Compound	Case	Functional	Remark	Result
CHCCH* on Si-terminated IrSi(011) (setting with b < a < c)	-	r2SCAN+rVV10//rev-vdW-DF2	the same calculation in rev-vdW-DF2 missed its lab check	formation energy (against CH4(g) and H2(g)) 4.43 eV
aqueous Sn-O scission with F⁻ as the etching species (Sn(OH)3-OSn(OH)3 cluster for SnO2)	1 further explicit water, etchant at 1 mol/L, a path on which the metal first binds the new group	ωB97M-V/C-PCM//B3LYP-D4	this method missed its lab check; the metal has fewer neighbors than in many solids, so may react far more easily than its film; the metal may hold too few waters; with so few waters the separated reactants lie too high, so the etchant seems too reactive; ωB97M-V's barriers on metals are below measured ones; forms with a further bridge, which can be much lower, were left out	Gibbs energy barrier at 25 °C (largest rise from the reactants or any minimum reached first) 75.5 kJ/mol; log10 of the Eyring rate per bond in s⁻¹ (25 °C, 1 mol/L of etchant) -0.4
substitutional Cu impurity at a lattice site 3.9 Å beneath the (100) surface of Pd	-	RPBE on rescaled rev-vdW-DF2 geometries	the same calculation in rev-vdW-DF2 missed its lab check on pure metals	substitution energy (Cu taken from solid Cu, Pd returned to solid Pd) -0.28 eV
isolated system of one neutral iron atom and one neutral technetium atom	lowest-energy state found, classical scattering from the repulsive branch, as a function of c.m. collision energy	scalar-relativistic CCSD(T)	not checked against measurements; less sure, as one determinant describes the pair poorly	momentum-transfer cross section (at 100 eV) 3.57 Å²; momentum-transfer cross section (at 300 eV) 2.34 Å²; momentum-transfer cross section (at 1000 eV) 1.36 Å²; momentum-transfer cross section (at 3000 eV) 0.723 Å²
the gas-phase dissociation InH(NH2)2 → InH(NH2) + NH2	-	B2GP-PLYP-D3(BJ)//ωB97X-D3(BJ)	not checked against measurements	bond dissociation energy at 0 K 3.14 eV
SrTiO3 (perovskite, 4 f.u.) with 1 Sc-for-Ti and 1 Ta-for-Ti substitutions	minimum-energy configuration among those sampled, fully optimized, P1 symmetry, a ≤ b ≤ c in pseudocubic notation	r2SCAN+rVV10	not checked against measurements; functionals disagree on how polar it is; the cell is polar, so this may be a frozen ferroelectric's response; its symmetry isn't settled; omits the quantum motion that keeps real SrTiO3 non-polar; includes local shifts around the defects	ionic polarization from formal charges 7.9 μC/cm²
gas-phase reaction SiH3Ph → SiH3 + Ph	-	CCSD(T)//PBE0-D3(BJ)	not checked against measurements	bond dissociation enthalpy at 298 K 405.2 kJ/mol
bare Rh(111)	O atom (bonded to H, and to 3 Rh of the surface) of intact adsorbed OH, coverage 1.01 per nm²	PBEsol ΔSCF on r2SCAN+rVV10 geometries	-	core-level O 1s binding energy (from the Fermi level, calibrated to one measured line) 531.46 eV